The (10-11) surface of Ag2Cu3 [R-3m] (4.7 Å film) was studied in GGA-PBEsol, where its surface formation energy equals 1.4 J/m^2.

Within MGGAC, a sheet of HfZrS3Se [C2/m] (3 layers) (remark: doubtful) is found to have a valence band maximum below the vacuum level of 6.8 eV.

Cs₂SiH₂F₄ [C2/m] was studied in r2SCAN-L (remark: doubtful: it includes the strain energy of another functional's geometry), where its E_form equals -2.3 eV per atom.

Within HSE, tantalum substituting for tungsten (6-fold site) in HfW₂ [P6₃/mmc] (site fraction 1/24) is found to have a substitution energy E_sub of 0.1 eV.